Simulation summary

crystal; symmetry; system; method; result
intermetallic In6Sn; C2/m, monoclinic; -1.5% biaxial strain in the (001) plane; PBEsol; "lattice constant a 22.14 Å; lattice constant b 4.888 Å; lattice constant c 3.273 Å; density 7.586 g/cm³; mean distance to the nearest neighbour 3.155 Å; shortest distance from Sn to its first shell of neighbours 3.198 Å"
Zr3N (zirconium nitride); R-3c, rhombohedral; -1.5% biaxial strain in the (0001) plane; PBE+rVV10L; computed band gap 0.0 eV